Formula, Symmetry, Method, Formation energy [eV per atom], lab value
ordered InSb0.25P0.75, I-42m, r2SCAN+rVV10, -0.29, -
V13O31, P-6, r2SCAN+D4, -2.49, -
PbMg2O4, Pnma, DFT-r2SCAN, -2.00, -
LiCa2IBr2ClF, P-1, r2SCAN+rVV10, -2.47, -
BaBeH2F2, Pnma, r2SCAN0, -2.27, -
RbSrBO3, P2_13, DFT-r2SCAN, -2.68, -
BaB2C2, P4/mbm, DFT-r2SCAN, -0.30, -
LiAg2SbS4, I-4, r2SCAN+rVV10, -0.43, -
Pd2PtSb3, P6_322, DFT-r2SCAN, -0.43, -
Ba2ZrNbO6, R-3m, DFT-r2SCAN, -3.23, -
Cs7BaSiAs7S16, P1, r2SCAN+rVV10, -0.90, -
Sn9As6OS2, Cm, DFT-r2SCAN, -0.21, -
NiTe, R3m, DFT-r2SCAN, -0.19, "NiTe (hexagonal, P63/mmc): formation enthalpy -35.6 kJ/mol, or -0.184 eV/atom (298 K)"
ZnSi2N2, Cmc2_1, DFT-r2SCAN, -0.55, -
Ba2FeS4, P21/m, r2SCAN+rVV10, -1.63, -
Ag18AuHg3In6, C2/m, DFT-r2SCAN, -0.03, -